## Mo((CH3)3CN)2(N(CH3)2)2* → Mo((CH3)3CN)(N(CH3)2)2* + (CH3)3CN* on Mo(321) with 5.4 CH3/nm² preadsorbed, 1.67 nm² of surface per periodic cell
optB88-vdW//rev-vdW-DF2 results
remark: the same calculation in rev-vdW-DF2 missed its lab check on clean surfaces' barriers; the layer rearranges into a higher form than its reference, and a lower one may exist; an adsorbed state may be short-lived; the barrier may be far too high, as the path may not begin at the reactant's lowest pose; the search may have missed a lower arrangement of the layer; no saddle was found on the path
E_max(proposed path) − E(adsorbed reactant): 0.67 eV

## Ta(CH3)3Cl2* → Ta(CH3)3Cl* + Cl* step on TaSi2(10-12) with Si termination and 7.9 Cl per nm² preadsorbed, 1.53 nm² of surface per periodic cell
optB88-vdW//rev-vdW-DF2 results
remark: the same calculation in rev-vdW-DF2 missed its lab check on clean surfaces' barriers; the surface itself rearranges; the layer rearranges into a lower form than its reference; the layer has a lower arrangement that the search missed; counts from the reactant's rearranged layer; the top may be too high, as its layer is in a higher form than the reactant's; may include a further rebuilding of the surface; no saddle was found on the path
E_max(proposed path) − E(adsorbed reactant): 1.22 eV